DFT results

clean (100)-oriented TiN surface, reaction WF6 → WF5* + F* at a full inhibitor layer of aniline (bound by aniline → C6H6N* + ½ H2; 4.5 per nm²), at a gas pressure of 10 Pa, in a 1.78 nm² simulation cell | transition-state theory on rev-vdW-DF2//r²SCAN+rVV10 (remark: not checked against measurements; from a constrained structure, not a true saddle; other bonds change too; the top may be a constrained point on the way into the layer; with estimated vibrations) | log k_b (base 10, backward reaction, s⁻¹) at 400 °C: -4.5
pristine W(110), reaction Hf(OtBu)4 → C16H35HfO4* + H* (by C-H scission; Hf(OtBu)4 = tetrakis(tert-butoxo)hafnium) at a full inhibitor layer of ethanol (bound by EtOH → C2H5O* + ½ H2; 6.7 per nm²), at a gas pressure of 10 Pa, in a 1.48 nm² simulation cell | transition-state theory on r²SCAN+rVV10 (remark: not checked against measurements; a product has no bond to the surface, and might desorb; an unconfirmed saddle; with estimated vibrations) | log k_b (base 10, backward reaction, s⁻¹) at 250 °C: 6.0